## monoclinic Mg2 O10 Sn3 Ti1 (space group No. 8)
DFT (LDA) results
shortest distance from O to its first shell of neighbours: 1.827 Å
longest distance from O to its first shell of neighbours: 2.233 Å

## tetragonal CsO₂
DFT-r2SCAN results
remark: doubtful: two programs disagree under PBEsol
shortest distance from O to its first shell of neighbours: 1.342 Å
longest distance from O to its first shell of neighbours: 1.342 Å

## InCu7O4 (space group C2/m)
DFT-PBE results
shortest distance from O to its first shell of neighbours: 1.854 Å
longest distance from O to its first shell of neighbours: 1.889 Å

## TaNbSb2O10 (space group Pm)
DFT-PBEsol results
shortest distance from O to its first shell of neighbours: 1.850 Å
longest distance from O to its first shell of neighbours: 2.213 Å

## tetragonal ordered W₀.₅Mo₀.₅O₃ (space group No. 99)
DFT-PBEsol results
remark: doubtful
shortest distance from O to its first shell of neighbours: 1.717 Å

## monoclinic Ge1 N2 O1 Si1 (space group No. 9)
DFT-PBE results
shortest distance from O to its first shell of neighbours: 1.638 Å
longest distance from O to its first shell of neighbours: 1.780 Å

## monoclinic O4 Ti1 V1 (space group No. 11)
DFT-PBEsol results
shortest distance from O to its first shell of neighbours: 1.697 Å
longest distance from O to its first shell of neighbours: 1.977 Å

## monoclinic Nb1 O5 Ta1 (space group No. 12)
DFT-r2SCAN results
shortest distance from O to its first shell of neighbours: 1.885 Å
longest distance from O to its first shell of neighbours: 2.169 Å